Calculated properties

| crystal | symmetry | system | method | remark | result | measured |
|---|---|---|---|---|---|---|
| Hg2Zn3S4Se | Cm | (010) surface, 7.9 Å film | r2SCAN | - | electron affinity 4.25 eV | - |
| (110)-oriented NaCl-type GaN surface | - | 10.5 Å thick | HSE06 | - | electron affinity 4.40 eV | GaN (wurtzite, P63mc): electron affinity = 4.1 eV (298 K) |
| (101)-oriented tetragonal Ag2HgBr4 surface | I-42m | 5.4 Å thick | r2SCAN | - | electron affinity 4.21 eV | - |
| hexagonal SrAuP | P-6m2 | - | PBEsol | - | single-crystal elastic constant C33 89.13 GPa; single-crystal elastic constant C44 34.26 GPa; ν_VRH 0.267; vL (polycrystal) 4.027 km/s; aggregate shear-wave velocity VS 2.271 km/s; Debye characteristic temperature from elastic data 266.5 K | - |
| BaSrPtSi | - | slab cut parallel to the (11-20) plane, about 11 Å thick, orientation given in the ordered crystal's axes, with potassium in place of the outermost barium | PBEsol | - | N(E) within ~0.2 eV of EF 0.756 states/eV per atom | - |
| (110)-oriented tetragonal Hf5MnFe4 surface | P4/mmm | 6.6 Å thick | PBEsol | - | electron work function 4.35 eV | - |
| (11-20)-oriented trigonal Ti3TaGa2C2 surface | P3m1 | 7.6 Å thick | MS-B86bl | - | electron work function 3.10 eV | - |
| Nb3W4Mo4 | - | slab cut parallel to the (100) plane, about 14 Å thick, orientation given in the ordered crystal's axes, with tantalum in place of the outermost tungsten | PBEsol+DMFT | - | long-time d-shell moment in the paramagnet (maximum over sites) 0.092 μB; instantaneous d-shell moment (maximum over sites) 1.748 μB; QP mass enhancement 1.044 | - |
| (110)-oriented tetragonal Ti2Fe surface | I4/mmm | 10.4 Å thick | rMS-RPBEl | - | electron work function 3.99 eV | - |
| tetragonal AgAl3As2Te2 | P-4m2 | Se_Te, substituted fraction x = 1/8 | HSE06 | - | calculated max. energy gap near EF 1.519 eV; calculated HOMO-LUMO gap 1.519 eV | - |
| Ti3TaAl2C2 | P3m1 | (11-20) surface, 7.6 Å film | PET-OMat-S (machine-learned potential) | - | γ_surf 2.41 J/m2 | - |
| (101)-oriented tetragonal ThFe2Ge2 surface | I4/mmm | 11.3 Å thick | rVV10 | doubtful | electron work function 4.77 eV | - |
| tetragonal MoPt4 | I4/mmm | - | MACE-MPA-0 (machine-learned potential) | - | B0 254 GPa | - |
| (10-10)-oriented hexagonal Zr3Mn3Ge2Si surface | P-62m | 22.7 Å thick | HSEsol | doubtful | electron work function 3.57 eV | - |
| tetragonal ErPdAsP | P4/nmm | - | HISS | - | N(E) within ~0.4 eV of EF 0.503 states/eV per atom; DOS spin polarization near EF -7.88 %; maximum local spin moment 3.026 μB | - |
| tetragonal MnFeZrSi2 | I-4m2 | Ti_Zr, substituted fraction x = 1/5 | r2SCAN | - | N(E) within ~0.4 eV of EF 0.450 states/eV per atom; DOS spin polarization near EF 16.72 %; total spin moment per cell 24.04 μB; maximum local spin moment 2.847 μB | - |
| (11-20)-oriented trigonal Ga4NP2As surface | P3m1 | 3.7 Å thick | r2SCAN | doubtful: the reference from which the result counts may be unsound | γ_surf 0.35 J/m2 | - |
| (010)-oriented monoclinic Cs2TlAs surface | P21/m | 7.5 Å thick | HSE06 | - | ionization potential 2.59 eV | - |
| ZnSe | - | Ru_Zn, substituted fraction x = 1/16 | r2SCAN | doubtful: a missing or small moment may come from starting with too little spin, or none | total spin moment per cell 2 μB; maximum local spin moment 1.434 μB | - |
| (10-10)-oriented hexagonal Mg2Co3Ga surface | P63/mmc | 12.6 Å thick | PET-OMat-S (machine-learned potential) | - | γ_surf 1.51 J/m2 | - |
| tetragonal Sc5GeTe4 | I4/m | - | HSE06 | doubtful: it includes the strain energy of another functional's geometry | formation enthalpy -1.26 eV per atom | - |
| tetragonal HfNb2VC4 | I4/mmm | - | PBEsol | - | single-crystal elastic constant C33 670.6 GPa; single-crystal elastic constant C44 170.3 GPa; ν_VRH 0.218; vL (polycrystal) 8.024 km/s; aggregate shear-wave velocity VS 4.820 km/s; Debye characteristic temperature from elastic data 718.0 K | - |
| Mo3Al8 | C2/m | - | PBEsol | - | N(E) within ~0.4 eV of EF 0.200 states/eV per atom | - |
| orthorhombic SmCoGe | Pnma | - | PBEsol | - | length of lattice vector a 7.262 Å; lattice parameter b 4.316 Å; c 6.556 Å; crystallographic density Dx 9.112 g/cm³; average nearest-neighbor distance 2.542 Å; shortest interatomic contact 2.385 Å | - |